First-principles data

Ca5PdO6 [C2/m] by r²SCAN -> number of 4d electrons per palladium atom in filled states 8.6, occupied Pd 4d band centre relative to the VBM -2.16 eV, number of 2p electrons per oxygen atom in filled states 5.3, occupied O 2p band centre relative to the VBM -2.11 eV